{"compound": "bare Cu(100) surface", "system": "ordered monolayer of the thiol C8H18S (R-SH → RS* + ½ H2, R = octyl), surface density 4.51 molecules per nm², 2 in each cell", "method": "rev-vdW-DF2", "remark": "this kind of calculation missed its lab check; without the metal adatoms that real thiolates bind", "monolayer thickness (from the uncoated surface's top atom to the molecules', not counting H) [Å]": 10.0}
{"compound": "bare TiN(100)", "system": "ordered monolayer of the phosphonic acid C6H7O3P (R-PO(OH)2 → RPO3H* + ½ H2, R = phenyl), 3.2 molecules per nm², 2 per cell", "method": "rev-vdW-DF2", "remark": "this kind of calculation missed its lab check", "monolayer thickness (from the uncoated surface's top atom to the molecules', not counting H) [Å]": 6.3}
{"compound": "hydroxylated α-Al2O3(0001), with 15.3 bridging OH per nm²", "system": "ordered monolayer of the aminosilane C10H17NSi (O-H* + R-SiMe2(NMe2) → O-SiMe2R* + HNMe2, R = phenyl), 2.04 molecules per nm², 2 per cell", "method": "rev-vdW-DF2", "remark": "this kind of calculation missed its lab check", "monolayer thickness (from the uncoated surface's top atom to the molecules', not counting H) [Å]": 4.6}
{"compound": "pristine m-HfO2(001)", "system": "ordered monolayer of the sulfonic acid C4H10O3S (R-SO3H → RSO3* + H*, R = butyl, H* on a surface anion), surface density 2.53 molecules per nm², 2 in each cell", "method": "rev-vdW-DF2", "remark": "this kind of calculation missed its lab check; includes a rearrangement of the surface", "monolayer thickness (from the uncoated surface's top atom to the molecules', not counting H) [Å]": 5.1}
{"compound": "bare W(110) surface", "system": "ordered monolayer of the alkyne C20H38 (R-C≡CH → RCC* + ½ H2, R = octadecyl), surface density 4.04 molecules per nm², 2 in each cell", "method": "rev-vdW-DF2", "remark": "this kind of calculation missed its lab check", "monolayer thickness (from the uncoated surface's top atom to the molecules', not counting H) [Å]": 18.0}
{"compound": "uncoated Cu2O(111) substrate", "system": "ordered monolayer of the thiol C11H24OS (R-SH → RS* + H*, R = 11-hydroxyundecyl, H* on a surface anion), surface density 3.23 molecules per nm², 1 in each cell", "method": "rev-vdW-DF2", "remark": "this kind of calculation missed its lab check; a non-stoichiometric surface may be more stable; includes a rearrangement of the surface", "monolayer thickness (from the uncoated surface's top atom to the molecules', not counting H) [Å]": 10.8}